| formula | space group | case | functional | remark | result |
|---|---|---|---|---|---|
| hexagonal vanadium(III) nitride | P-6m2 | point defect Si_i | r²SCAN | not checked against measurements | solution energy (against bulk Si) 8.16 eV |
| reaction Cu(hfac)(cod)* → Cu(cyclo[CH2CH2CHCHCH2CHCHCH])(hfac)* + H* on Al/Cu-terminated θ-CuAl2(101) | - | cod: 1,5-cyclooctadiene, hfac: hexafluoroacetylacetonate | RPBE//rev-vdW-DF2 | it probably has a faster way to split; further bonds break past the saddle | activation barrier from the adsorbed reactant 1.47 eV; energy of the transition state relative to the gas-phase reactant 1.22 eV |
| bare Cu(111) | - | one impact of a neutral 75 eV Ar atom, incident along the normal, aimed at a point 0.1 Å from the middle of the widest gap between the top atoms, on a line that passes 1.36 Å from Cu at the top and 1.47 Å from Cu at the top, slab at 0 K, depths below the host's highest atom, negative above it | r2SCAN molecular dynamics | one trajectory, not a mean | distance from the projectile to its nearest atom (at 22.7 fs) 1.57 Å; distance from the projectile to its nearest atom (at 27.3 fs) 1.84 Å; distance from the projectile to its nearest atom (at 48.4 fs) 1.42 Å; distance from the projectile to its nearest atom (at 137.6 fs) 2.36 Å; distance from the projectile to its nearest atom (at 243 fs) 2.96 Å; distance from the projectile to its nearest atom (at 303.9 fs) 4.17 Å |
| monoclinic ordered Ga0.125Al0.875N | Cm | point defect Ag_i, alloy with ordered site occupancies | r2SCAN with HSE06 band edges | a lower state may be missing; less sure for a partly filled d or f shell; the host's gap may be too narrow | transition level above valence band (+1/-1) 4.41 eV; transition level below conduction band (+1/-1) 0.82 eV |
| amorphous indium zinc oxide with an atomic In:Zn ratio of 5:1 | - | Zn atom (bonded to 4 O; 2.71 Å from the defect) at an O vacancy (charge 0; the missing O was bonded to 2 In and 1 Zn; nearest metals Zn at 1.7 Å, In at 2.1 Å, In at 2.5 Å, Zn at 2.7 Å and In at 3.0 Å) | LAK on r2SCAN geometries | such values missed their lab check; a learned potential made the glass; it may ionize in a larger cell; the sign means little, as η is near 1 | quadrupole coupling C_Q of ⁶⁷Zn -19.9 MHz |
| hydroxylated α-cristobalite SiO2(101) (single silanols, 4.9 OH/nm²) | - | band of the O-H stretch of weakly hydrogen-bonded OH bonded to Si (the highest in wavenumber of 3 such; one mode per cell) at the reacting site after the step O-H* + HfCp2Cl2 → O-Hf(C5H5)2Cl* + HCl, slab model with a cell area of 1.6 nm² | r2SCAN+rVV10 | not checked against measurements; the product may have lower forms | infrared intensity (per cell, field normal to the surface) 62 km/mol |
| GaN(0001) covered with ¾ Cl per top-layer Ga | - | one impact of a neutral 25 eV Ar atom, θ_i = 0°, aim point 0.1 Å off the centre of the largest gap between the top atoms, impact parameters 0.89 Å to Ga (0.1 Å below the top) and 0.96 Å to N (0.7 Å below the top), T = 0 K, depth zero at the host's topmost atom and positive inward | r2SCAN molecular dynamics | one trajectory, not a mean | kinetic energy of the slab (at 40.8 fs) 5.55 eV; kinetic energy of the slab (at 42.7 fs) 7.21 eV; kinetic energy of the slab (at 77.6 fs) 8.79 eV; kinetic energy of the slab (at 116.9 fs) 6.03 eV; kinetic energy of the slab (at 155.8 fs) 8.55 eV; kinetic energy of the slab (at 195.1 fs) 11.40 eV |
| monoclinic gallia | - | S_O-v_O associate, lowest-energy configuration for each charge state | r²SCAN | not checked against measurements | lowest principal value of the elastic dipole (positive if it expands the crystal) (charge 0) 1.6 eV; middle principal value of the elastic dipole (positive if it expands the crystal) (charge 0) 7.6 eV; highest principal value of the elastic dipole (positive if it expands the crystal) (charge 0) 14.7 eV |
| monoclinic indium gallium zinc oxide | P2/m | point defect Rh_Ga, Ga and Zn ordered in rows, charge 0, spin 1, about Cs symmetry, nucleus: Rh with 5 O at 2.01 to 2.05 Å, part of the defect and with the most spin | DD-PBE0 on HSE06 geometries | - | net spin on the atom (in its Voronoi cell) 1.477 electrons |
| amorphous 2:1:2 indium-gallium-zinc oxide | - | O atom (bonded to 2 Ga and 2 Zn; 3.43 Å from the defect) at an O vacancy with one H 3.5 Å away (charge -1; as H on metal; the missing O was bonded to 2 In and 1 Zn; the metals nearest to the vacant site are In at 1.6 Å, Zn at 1.7 Å, Zn at 1.8 Å, In at 3.6 Å and Zn at 4.0 Å) | LAK on r2SCAN geometries | such values missed their lab check; a learned potential made the glass; metals trap two of the electrons, and in HSE06 such forms are almost never as stable as charge +1 | quadrupole coupling C_Q of ¹⁷O 1.94 MHz |
| ZB gallium monoarsenide | - | Mg_Ga-S_As associate, charge 0, atom: S with 3 Ga at 2.45 Å and 1 Mg at 2.49 Å, part of the defect | r²SCAN | - | Bader charge of S (ground state) -1.04 e |
| 4H-SiC(000-1) slab whose top-layer C atoms are each capped with a single H | - | etch step H2O2(g) → H2O (near the surface, with no covalent bond to it) + O (on the site's neighbour Si and a further C), with the surface's Si-C parted (the first reaction of H2O2 near the C-Si back bond of (*Si)3CH), lateral cell size: 0.98 nm² | r2SCAN+rVV10 | on the hexagonally stacked one of this polytype's two terraces | zero-point correction to the adsorption energy before reaction 0.03 eV; zero-point correction to the reaction energy (from the separated reactants to the product) 0.10 eV |
| hexagonal Ti2AlN (titanium aluminum nitride) | P63/mmc | vacancy-mediated Mn diffusion, substituting for Al, as a complex with a vacant Al site | RPBE on r2SCAN geometries | not checked against measurements; activation energies built on it missed their lab check | migration barrier (within the (001) plane) 0.71 eV; top of the highest hop in which the guest moves (above the lowest guest-vacancy pair) 0.64 eV |
| alpha-quartz germanium oxide | P3121 | Ag diffusing interstitially, path: the lowest for long-range travel along one line, charge +1 | HSE | not checked against measurements | migration barrier 0.08 eV; migration volume (positive if pressure raises the barrier) 4.5 Å³; slope of the migration barrier with tensile biaxial strain in the (001) plane -27 meV/%; slope of the migration barrier with tensile strain under uniaxial stress along [100] (minimum over orientations) -51 meV/%; slope of the migration barrier with tensile strain under uniaxial stress along [100] (maximum over orientations) 10 meV/% |
| the reactant complex of the gas-phase protolysis Al(CH3)2Cl + (CH3)3CNH2 → Al((CH3)3CNH)(CH3)2 + HCl | - | singlet | ωB97X-D3(BJ) | - | Al-Cl distance (bond that the reaction breaks) 2.18 Å; Al-Cl Mayer bond order (bond that the reaction breaks) 1.00; H-N distance (bond that the reaction breaks) 1.02 Å; H-N Mayer bond order (bond that the reaction breaks) 0.94; Al-N distance (bond that the reaction forms) 2.05 Å; Al-N Mayer bond order (bond that the reaction forms) 0.53 |
| hydroxylated monoclinic ZrO2(-111) surface (4.5 bridging OH/nm²) | - | O atom (in C3H9NOZr; bonded to H and Zr, and to Zr of the surface) of the adsorbed product of the step (O)2Zr(NEtMe)2* + H2O → (O)2Zr(NEtMe)(OH)* + HNEtMe (earlier: Zr(NEtMe)4 binds at O-H and loses NEtMe as HNEtMe, then the grafted group loses NEtMe as HNEtMe to another O-H), 0.75 nm⁻² coverage | PBEsol ΔSCF on r2SCAN+rVV10 geometries | its lab check passed, but had no case like this; the product may have lower forms | core-level O 1s binding energy (from the vacuum level of the adsorbate-free surface, calibrated to one measured line) 535.99 eV; core-level O 1s binding-energy shift (relative to the substrate's own line) 1.16 eV |
| SiO2 on Si0.75Ge0.25(001) strained to the silicon lattice | - | Si dangling bond (backed by two Si and one Ge, a centre of the Pb family) with added H near the interface, 0.9 Å deep in Si0.75Ge0.25, measured from interface 1 | HSE | one site in one model; a lower structure may be missing; this method missed its lab check | binding energy (positive if bound) relative to a free H atom (charge 0 before and after) 3.43 eV; binding energy (positive if bound) relative to a free H atom (Fermi level at the VBM of Si0.75Ge0.25) 3.43 eV; binding energy (positive if bound) relative to a free H atom (Fermi level at mid-gap of Si0.75Ge0.25) 3.43 eV; binding energy (positive if bound) relative to a free H atom (Fermi level at the CBM of Si0.75Ge0.25) 3.08 eV |
| reaction NiCp(NO)* + H* → Ni(NO)* + CpH* on Al-terminated NiAl(100) | - | - | r2SCAN+rVV10//rev-vdW-DF2 | the same calculation in rev-vdW-DF2 missed its lab check; an adsorbate's ring lies on the surface, and has nearly left its metal; only an estimate, as no saddle converged | activation barrier from the separately adsorbed reactants 2.07 eV |
| orthorhombic hafnium dioxide | Pca21 | Sc_Hf-v_O associate, charge +2, spin 1/2, on the O site with 3 Hf at a mean 2.10 Å, about C1 symmetry, nucleus: O with 2 Hf at 2.06 to 2.18 Å and 1 Sc at 2.09 Å, 2.73 Å from the atom with the most spin | DD-PBE0 on HSE06 geometries | the electron may be partly the host's own | isotropic ¹⁷O hyperfine coupling a -3.70 MHz; axial ¹⁷O hyperfine coupling b (A∥ = a + 2b) -4.36 MHz; net spin on the atom (in its Voronoi cell) 0.023 electrons |
| Si-H bond breaking by aqueous HF2⁻ etchant on silicon (Si(SiH3)3-H cluster model) | - | associative attack at 1 molar etchant, with 4 more water molecules included explicitly | LC-ωPBE-D3(BJ)/SMD//B3LYP-D4 | this method missed its lab check; the change with temperature is unreliable | log10 of the Eyring rate per bond in s⁻¹ (80 °C, 1 mol/L of etchant) -1.2 |
| orthorhombic titanium monosilicide | Pnma | vacancy-mediated Cr diffusion, Ti-site substitution plus Ti vacancy, b < c < a cell convention | RPBE on r2SCAN geometries | not checked against measurements; activation energies built on it missed their lab check | migration barrier (along [010]) 2.95 eV; upper bound on the migration barrier (in all three dimensions) 3.38 eV; top of the highest hop in which the guest moves (above the lowest guest-vacancy pair) 2.43 eV |
| polar orthorhombic (Pca21) Hf0.5Zr0.5O2 with Ca on 3.12% of the cation sites and Ta on 6.25% of the cation sites | - | zero external stress, single Zr15Hf14Ta2CaO64 SQS cell, concerted ferroelectric switching via tetragonal geometry | LDA | the same calculation in r2SCAN+rVV10 missed its lab check; real films switch at far lower fields | intrinsic coercive field from the path's steepest slope (forward) 13.1 MV/cm; intrinsic coercive field from the path's steepest slope (backward) 13.8 MV/cm |
| bare RuAl(110) | - | ordered monolayer of the amine C10H6F17N (R-NH2 → RNH2*, R = 1H,1H,2H,2H-perfluorodecyl), 2.28 molecules per nm², 2 per cell | rev-vdW-DF2 | r2SCAN+rVV10's magnetism here may be an artefact | number of gauche bonds in the tails 0 per cell; mean number of bonds to the surface 1 per molecule; mean bond length from the molecule's N to the surface's Ru 2.25 Å |
| adsorbed SiH3SiHSiH3 on the Si-terminated tetragonal-phase MoSi2(112) slab with a preadsorbed C6H6 coverage of 1.8 nm⁻² | - | periodic surface cell of 1.65 square nanometres | RPBE//rev-vdW-DF2 | the same calculation in rev-vdW-DF2 missed its lab check on clean surfaces; the clean surface's cell may differ in width | change in adsorption energy from the clean surface (positive if weaker) 0.56 eV |